Calculated properties

| crystal | symmetry | case | method | result |
|---|---|---|---|---|
| B20 RhSi | P213 | - | DFT-LDA | bulk modulus 259 GPa |
| SnSiGeO6 | P1 | biaxial ε∥ = -1.5%, (001) plane | r2SCAN meta-GGA | energy relative to the unstrained cell 1.230 meV/atom; mean in-plane stress, positive in tension -0.949 GPa |